the Nb6Ni16Ge3As4 (11-23) surface in R-3m (spin-restricted) was studied in r2SCAN, where its surface energy equals 2.0 J/m².

the Zr7Sn15TaTcO48 (-111) surface in P1 was studied in r2SCAN, where its surface energy equals 1.1 J/m².

Within r²SCAN+rVV10, the Sr6Bi3O (111) surface in Cmc2_1 is found to have a surface energy of 0.5 J/m².

Within r2SCAN, the Ba2HfTaO6 (0001) surface in P-3m1 is found to have a surface energy of 1.4 J/m².

The (104) surface of BaIrTe3 in Pnma was studied in r2SCAN, where its surface energy equals 0.5 J/m².

the MoGeSi (001) surface in P4/nmm was studied in r2SCAN, where its surface energy equals 1.5 J/m².

the Hf2ZrO (30-1) surface in Cc was studied in r2SCAN, where its surface energy equals 2.1 J/m².

Within r²SCAN+rVV10, the (101) surface of Al17O21N3 in Cm (remark: may be polar) is found to have a surface energy of 2.1 J/m².

Within r²SCAN+rVV10, the LuGa3 (10-11) surface in P6_3/mmc is found to have a surface energy of 1.3 J/m².

Within PBEsol, the (0001) surface of KZr3O2N2 in P63mc is found to have a surface energy of 0.4 J/m².

Within PBEsol, the (21-30) surface of La3Mg3Ni2Ga in P-62m (no spin) is found to have a surface energy of 1.1 J/m².

the PtGe2O6 (100) surface in P4_2/mnm was studied in r2SCAN, where its surface energy equals 1.5 J/m².

Within r2SCAN, the RhSn (30-31) surface in P6/mmm is found to have a surface energy of 1.4 J/m².

Within r2SCAN, the (001) surface of SrLa2Co2ThO8 in P4/nbm is found to have a surface energy of 0.9 J/m².

the Ge4Te3Se (10-11) surface in R3m was studied in r²SCAN+rVV10, where its surface energy equals 0.3 J/m².

the PtCuAu6 (110) surface in Fm-3m was studied in r2SCAN, where its surface energy equals 1.2 J/m².

Within r2SCAN, the (110) surface of In7GaGe7O24(CO4) in P1 is found to have a surface energy of 1.0 J/m².

The (100) surface of Cs2BaSrH6 in P21/c was studied in r2SCAN, where its surface energy equals 0.3 J/m².

Within r2SCAN, the Mo3PtN (221) surface in Pm-3m is found to have a surface energy of 2.4 J/m².

Within r2SCAN, the VPt8 (411) surface in I4/mmm is found to have a surface energy of 1.9 J/m².

Within r2SCAN, the ThFe2B2 (110) surface in Fddd (spin-restricted) is found to have a surface energy of 2.1 J/m².

the MnP-type nickel monosilicide (012) surface (spin-restricted) was studied in r2SCAN, where its surface energy equals 1.8 J/m².

Within r2SCAN, the TiNb2Co2NiSi3 (101) surface in Pnma (spin-restricted) is found to have a surface energy of 2.7 J/m².

the rhombohedral double perovskite Ba2BiTaO6 (11-20) surface was studied in r2SCAN, where its surface energy equals 0.6 J/m².

Within r2SCAN, the (10-12) surface of BaAlGe in P-6m2 is found to have a surface energy of 0.8 J/m².

Within r2SCAN, the TbCu4Ag (210) surface in F-43m is found to have a surface energy of 1.6 J/m².

the WNiB (201) surface in C2/m (spin-restricted) was studied in r2SCAN, where its surface energy equals 3.4 J/m².

Within r²SCAN+rVV10, the (100) surface of Cd2Sn2SbAs3 in C2 is found to have a surface energy of 0.7 J/m².

Within r2SCAN, the Hf3Pt (210) surface in Pm-3n is found to have a surface energy of 2.0 J/m².

Within r2SCAN, the (010) surface of CaMgAl2Si2N6 in P1 (remark: may be polar) is found to have a surface energy of 1.9 J/m².

The (111) surface of Pd3Pb3Bi4 in P4/m was studied in r2SCAN, where its surface energy equals 0.5 J/m².

Within PBEsol, the Ta3VAsP3 (112) surface in Pmm2 is found to have a surface energy of 2.4 J/m².